Crystal  Symmetry  Case  Theory  Result
AuInI2  C2/m  uniaxial strain ∥ [100]: +0.5%  r²SCAN  longest distance from Au to its first shell of neighbours 2.936 Å
Ca4Cu3AuGa2  Cm  -1% biaxial strain in the (001) plane  r²SCAN  longest distance from Au to its first shell of neighbours 3.074 Å; strain normal to the (001) plane 0.529 %
Au2Ag8InSb  C2/m  at 2.5 GPa  r²SCAN  longest distance from Au to its first shell of neighbours 3.009 Å; change in volume -2.337 %
Ag10PtAu  Fmmm  +3% biaxial strain in the (100) plane  r²SCAN  longest distance from Au to its first shell of neighbours 2.986 Å; strain normal to the (100) plane -2.417 %
ordered Cs0.5Rb0.5KAuSb  Pm  -1% (001) biaxial strain  r²SCAN  longest distance from Au to its first shell of neighbours 2.659 Å; strain normal to the (001) plane 1.429 %
AuV2  C2/m  uniaxial strain ∥ [001]: -2.4%  r²SCAN  longest distance from Au to its first shell of neighbours 3.215 Å; mean transverse strain 0.982 %
La2Ag3AuSi4  C222  at 1.5 GPa  r²SCAN  longest distance from Au to its first shell of neighbours 2.584 Å; change in volume -1.402 %
Au4PtBa  Cmmm  2 GPa  r²SCAN  longest distance from Au to its first shell of neighbours 3.383 Å; change in volume -1.861 %
AuZrCl6  P-1  -  r²SCAN+D3(BJ)  longest distance from Au to its first shell of neighbours 2.445 Å
ordered Cs1.5K0.5AuAs0.5P0.5  Pm  -1% (001) biaxial strain  r²SCAN  longest distance from Au to its first shell of neighbours 2.510 Å; strain normal to the (001) plane 1.323 %
η-Sn4Au  Ccce  uniaxial strain ∥ [001]: +0.8%  r²SCAN  longest distance from Au to its first shell of neighbours 2.907 Å; mean transverse strain -0.224 %
AuAgBr2Cl2  P-1  -4.5% (001) biaxial strain  r²SCAN+D3(BJ)  longest distance from Au to its first shell of neighbours 2.458 Å; strain normal to the (001) plane 5.074 %
AuAsTe4  C2/m  uniaxial strain ∥ [100]: -1.5%  GGA-PBEsol  longest distance from Au to its first shell of neighbours 2.841 Å; mean transverse strain 0.585 %
Au5Nb  Cmmm  uniaxial strain ∥ [001]: -0.8%  r²SCAN  longest distance from Au to its first shell of neighbours 3.039 Å; mean transverse strain 0.362 %
AuSn2  Pnnm  -  r²SCAN  longest distance from Au to its first shell of neighbours 2.769 Å
ordered Ba0.5Sr0.5Au2AgZn2  C2/m  1.5 GPa  r²SCAN  longest distance from Au to its first shell of neighbours 3.345 Å; change in volume -2.204 %
TlAuBr4  C2/m  -2.25% (010) biaxial strain  r²SCAN+rVV10  longest distance from Au to its first shell of neighbours 2.452 Å; strain normal to the (010) plane 1.293 %
AuRb4I3  Cmmm  4 GPa  r²SCAN  longest distance from Au to its first shell of neighbours 3.318 Å; change in volume -19.22 %
Sn2CuAu2Ni  Immm  8 GPa  r²SCAN  longest distance from Au to its first shell of neighbours 2.820 Å; change in volume -5.762 %